compound; space group; case; theory; substitution energy [eV]
Al2SiO5; Pnnm; Cu substituting for Si, 1 in 4; MACE-MPA-0 (machine-learned potential); 9.3